DFT results

When ScInO3 (R3c, #161) ((10-10) in-plane biaxial strain of +0.5%) is calculated with DFT (PBEsol), the elastic strain energy is 0.486 meV per atom and the mean in-plane stress σ∥ (positive = tensile) is 1.264 GPa. When nickel disilicide (Fm-3m, #225) (uniaxial strain ∥ [110]: -2.25%) is calculated with DFT (PBE) (remark: without LO-TO splitting), the highest Γ-point phonon frequency is 332 cm^-1. When MoNbN2 (I41/amd) is calculated with DFT (PBEsol), the electronic DOS in a window of about ±0.2 eV centered on the Fermi energy is 0.590 states/eV per atom and the structural energy difference relative to the P-6m2 form is 86.96 meV per atom. We ran SevenNet-0 (machine-learned potential) on Cu2AsBr (P3m1, #156) (uniaxial strain ∥ [11-20]: +3%) and found that its elastic strain energy is 0.552 meV per atom and its uniaxial stress (+ tensile, − compressive) is 0.303 GPa. When ordered In0.5Ga1.5O3 (R3, #146) (uniaxial strain ∥ [0001]: -0.75%) is calculated with DFT (PBEsol), the mean strain normal to the load axis is 0.179 %. When YSc3InN5 (Cmmm, #65) is calculated with DFT (PBEsol) (remark: doubtful: the gap is so narrow that the bands may be inverted), the directional harmonic mean hole mass ⟨1/mh*⟩⁻¹ is 0.339 m_e. We ran DFT (PBE) on a two-dimensional crystal of plumbous bromide and found that its electron effective mass m* is 0.35 m_e. When W2NbCN2 (Pm, #6) is calculated with r2SCAN meta-GGA, the D_calc is 12.37 g/cc, the average nearest-neighbor distance is 2.047 Å, the lattice parameter along the a axis is 5.110 Å, the unit-cell edge length b is 2.875 Å, the unit cell dimension c is 5.236 Å and the cell angle beta (conventional cell) is 119.1 degrees.